Computed values

* Pca2_1 Hf0.5Zr0.5O2 (001) slab in vacuum (6 cation layers), c polar axis, Hf and Zr ordered in alternate planes, 1×2 lateral cell, 2 pairs of OH⁻ (positive face) and H⁺ (negative face), 2 Sm at Hf sites plus 1 O vacancy per 53 Å² cell, dopants in the surface cation layer of the positive face: LDA on r2SCAN+rVV10 geometries (remark: not checked against measurements; includes a lasting rearrangement of the host) solution energy of Sm taking up bixbyite Sm2O3 and giving off monoclinic HfO2 -0.520 eV per Sm